* Ba3Mg4La in P4/mmm, Y substituting for La, 1 in 4: HSE06 substitutional energy 0.20 eV
* PtTe2 in P-3m1, Pb substituting for Pt, 1 in 9: PBEsol (remark: doubtful: it relaxed to a cell whose proportions differ from the given one's by over 8%) substitutional energy 1.77 eV
* Nb14PtV in P4/mmm, tetragonal, molybdenum-on-niobium substitution (Mo_Nb) (site 1 of 5), on 1 of 28 sublattice sites: LDA (remark: doubtful: it includes the strain energy of another functional's geometry) substitutional energy -0.23 eV
* MoN (molybdenum mononitride) in P63/mmc, hexagonal, gallium-on-molybdenum substitution (Ga_Mo) (site 1 of 2), on 1 of 16 sublattice sites: MACE-MPA-0 (machine-learned potential) substitutional energy 1.78 eV
* V6WMo in Amm2, Mn substituting for Mo, 1 in 4: PBEsol substitutional energy -0.22 eV
* CSbTi6 in R-3, rhombohedral, bismuth-on-antimony substitution (Bi_Sb), on 1 of 4 sublattice sites: LDA (remark: doubtful: it includes the strain energy of another functional's geometry) substitutional energy 0.98 eV
* hexagonal WSi2 in P6222, Ti substituting for Si, 1 in 18: r2SCAN substitutional energy 0.14 eV
* corundum-type titanium(III) oxide, lithium-on-titanium substitution (Li_Ti), on 1 of 16 sublattice sites: BEEF-vdW substitutional energy -0.23 eV
* AuCuIn2Te4 in I-42m, tetragonal, lead-on-gold substitution (Pb_Au), on 1 of 5 sublattice sites: MACE-MPA-0 (machine-learned potential) substitutional energy 0.55 eV
* C15 TiCo2 in Fd-3m, K substituting for Ti, 1 in 8: PBEsol substitutional energy 5.28 eV
* Cl2H4O2Sr in C2/c, monoclinic, selenium-on-chlorine substitution (Se_Cl), on 1 of 8 sublattice sites: rVV10 substitutional energy 3.41 eV
* HfN2Sn2Zr3 in P3m1, trigonal, sodium-on-zirconium substitution (Na_Zr) (site 1 of 3), on 1 of 12 sublattice sites: optB88-vdW (remark: doubtful: it includes the strain energy of another functional's geometry) substitutional energy 1.51 eV
* Hf4SSe in P-6m2, hexagonal, phosphorus-on-sulfur substitution (P_S), on 1 of 4 sublattice sites: r2SCAN substitutional energy 0.54 eV
* LaN2OTa in Pmc21, orthorhombic, calcium-on-lanthanum substitution (Ca_La) (8-fold site), on 1 of 8 sublattice sites: HSE06 (remark: doubtful: it includes the strain energy of another functional's geometry) substitutional energy 3.10 eV
* Ca2Zn4Ga3Si in P-4m2, Al substituting for Zn (site 3 of 3), 1 in 12: PET-OMat-S (machine-learned potential) substitutional energy 0.04 eV
* InAl3As2Sb2 in P3m1, Sn substituting for As (next to 4 Al), 1 in 8: WC (remark: doubtful: it includes the strain energy of another functional's geometry) substitutional energy 1.40 eV
* Be2Se3Zn in Cc, monoclinic, antimony-on-selenium substitution (Sb_Se) (site 1 of 3), on 1 of 18 sublattice sites: r2SCAN substitutional energy 3.32 eV
* NiSn3Sr in I4mm, tetragonal, potassium-on-strontium substitution (K_Sr), on 1 of 5 sublattice sites: PBEsol substitutional energy 1.32 eV
* Au4Ti in C2/m, monoclinic, lead-on-titanium substitution (Pb_Ti), on 1 of 6 sublattice sites: r2SCAN+rVV10 (remark: doubtful: it includes the strain energy of another functional's geometry) substitutional energy 2.07 eV
* IrSiTa in Pnma, orthorhombic, aluminum-on-silicon substitution (Al_Si), on 1 of 8 sublattice sites: r2SCAN substitutional energy 0.74 eV
* Ga₇Te₁₀ in R32, No. 155, Au-for-Te substitution (site 2 of 5), substituted fraction x = 1/20: r2SCAN (remark: doubtful) substitutional energy 1.40 eV
* beta-molybdenum diboride, hafnium-on-molybdenum substitution (Hf_Mo), on 1 of 8 sublattice sites: r2SCAN+SOC (remark: doubtful: it includes the strain energy of another functional's geometry) substitutional energy -0.83 eV
* S4V5 in I4/m, tetragonal, nickel-on-vanadium substitution (Ni_V) (7-fold site), on 1 of 15 sublattice sites: r2SCAN substitutional energy 1.26 eV
* BIr4Mg2Sc2 in I4/mmm, tetragonal, nitrogen-on-boron substitution (N_B), on 1 of 4 sublattice sites: LDA (remark: doubtful: it includes the strain energy of another functional's geometry) substitutional energy 0.82 eV